PW6B95-D3(BJ)//ωB97X-D3(BJ) gives the gas-phase ligand exchange NbCp(CO)4 + AlCl3 → NbCl(CO)4 + AlCpCl2 (remark: not checked against measurements; one step's saddle wasn't found in DFT) a 298 K enthalpy of the transition structure for elementary step 1 of 2 on the singlet PES relative to infinitely separated reactants of 44.6 kJ/mol.